{"compound": "ordered Hf₀.₇₅Ti₀.₂₅O₂", "space_group": "I4̄2m, No. 121", "method": "PBEsol", "ΔE_mix vs. P42/nmc HfO₂ and P42/nmc TiO₂ [meV atom⁻¹]": -24.68}